Simulation summary

[rev-vdW-DF2] CH2CNCCH(ads) on CoSi2(110) with Co/Si termination: shortest bond from adsorbate C to surface Si = 1.90 Å, shortest bond from adsorbate C to surface Co = 2.00 Å, shortest bond from adsorbate N to surface Si = 1.91 Å, C-H bond length within the adsorbate = 1.09 Å, longest C-C bond length within the adsorbate = 1.45 Å, longest C-N bond length within the adsorbate = 1.45 Å
[rev-vdW-DF2] CH3 on the Si-terminated TiSi2(111) slab (Strukturbericht C54, initial I adatom density 5.9 per nm²), supercell area of 1.36 nm² (remark: the layer has a lower arrangement that the search missed): shortest bond from adsorbate C to surface Si = 1.91 Å, C-H bond length within the adsorbate = 1.10 Å
[rev-vdW-DF2] CoCp2 adsorbed on Co/Si-terminated CoSi(100) precovered with 14.1 Si per nm², 1.56 nm² cell: shortest bond from adsorbate C to surface Si = 1.99 Å, longest Co-C bond length within the adsorbate = 2.10 Å, longest C-C bond length within the adsorbate = 1.51 Å
[rev-vdW-DF2] CH adsorbate on Si-terminated Mo3Si(110) bearing 11.1 C atoms nm⁻², supercell area of 1.35 nm² (remark: the surface itself rearranges; the layer rearranges into a lower form than its reference; an adsorbed state may be short-lived; may include a further rebuilding of the surface): shortest bond from adsorbate C to surface Si = 1.80 Å, shortest bond from adsorbate C to surface Mo = 2.17 Å, C-H bond length within the adsorbate = 1.09 Å
[rev-vdW-DF2] CO adsorbed on Ni-terminated δ-Ni2Si(100) (axes b < a < c) precovered with 15.3 Si per nm², 1.05 nm² cell (remark: the surface itself rearranges): shortest bond from adsorbate C to surface Si = 1.84 Å, shortest bond from adsorbate O to surface Si = 1.75 Å, C-O bond length within the adsorbate = 1.34 Å
[rev-vdW-DF2] atomic C adsorbed on Si-terminated tetragonal WSi2(112) precovered with 4.8 F per nm², 1.24 nm² cell (remark: the surface itself rearranges): shortest bond from adsorbate C to surface Si = 1.82 Å, shortest bond from adsorbate C to surface W = 2.04 Å